LDA gives a 2D slab of manganese sulfide (MnS2) [R-3m, #166] (1 monolayer) a cleaving energy of 0.12 J/m2.
r²SCAN gives the (10-11) surface plane of Pd-Ag-Sn compound Pd2AgSn4 [R-3m, #166] (thickness t = 3.7 Å) (remark: doubtful) a N(E) within ~0.2 eV of EF of 0.675 states/eV per atom.
HISS predicts that the (010) surface plane of iridium phosphide (IrP2) [P21/c, #14] (thickness t = 11.6 Å) has a CBM depth below vacuum of 4.97 eV.
GGA-PBEsol predicts that the (010) surface plane of Au-Cu compound AuCu4 [Immm, #71] (thickness t = 3.5 Å) has a WF of 4.63 eV.
HSE06 gives the (11-20) surface plane of barium gallium tin hydride (BaGaSnH) [P3m1, #156] (thickness t = 11.3 Å) a computed Eg^dir of 0.969 eV.
N12 gives the (010) surface plane of lithium osmium oxide (Li3OsO4) [C2/m, #12] (thickness t = 5.8 Å) (remark: not the ground state) a largest on-site spin moment of 1.843 Bohr magnetons.
r²SCAN predicts that the BaPd2GeAs (100) surface [I4/mmm, #139] (thickness t = 8.8 Å) has a computed electronic band gap of 0.00 eV.
GW (G0W0@r²SCAN) gives Cd2Zn2S3Se [Amm2, #38] a computed largest energy gap near the Fermi level of 1.940 eV and a computed E_gap (HOMO-LUMO) of 1.940 eV.
r²SCAN+rVV10 predicts that Ni substituting for Co (next to 8 Si) in MoCo3Si5 [I-4m2] (1 in 12) (remark: doubtful: it includes the strain energy of another functional's geometry) has a ΔE_sub of -0.20 eV.
LDA gives a sheet of Bi5SbS4Te5 [Cm] (2 layers) an electron effective mass m* of 0.10 m0.
r²SCAN gives NbNi3 [P63/mmc] a N(E) within ~0.2 eV of EF of 0.535 states/eV per atom.
GGA-PBEsol gives neutral Al on the As site (site 3 of 6) in In4Al3PAs6 [R3m, #160] (vs. pure elements, 42 atoms/cell) (remark: doubtful: it relaxed to a cell whose proportions differ from the given one's by over 8%) an E_form of 2.59 eV.
HSE06 gives magnesium cadmium mercury selenide (Mg4CdHgSe6) [P1, #1] a mean separation ⟨d⟩ between mercury and its 4 closest neighbors of 2.678 angstrom.
PET-OMat-S (machine-learned potential) predicts that RhCo4 [P-6m2] has a VRH shear modulus G of 105.4 GPa, a Hill Young's modulus EH of 263.2 GPa, a single-crystal elastic constant C11 of 334.7 GPa, a single-crystal elastic constant C12 of 114.0 GPa, a single-crystal elastic constant C13 of 81.21 GPa and a single-crystal elastic constant C33 of 348.2 GPa.
MACE-MPA-0 (machine-learned potential) gives a neutral Fe-site vacancy in filled skutterudite ThFe4P12 (vs. pure elements, 34 atoms/cell) an E_form of 3.91 eV.
r²SCAN+D3(BJ) predicts that a 2D slab of hafnium zirconium vanadium sulfide (HfZrVS6) [R3, #146] (2L) has a mean nearest-neighbour (NN) spacing of 2.437 angstrom, a vertical height h between the lowest and highest atoms of 8.620 angstrom and a mean interlayer d-spacing of 5.765 angstrom.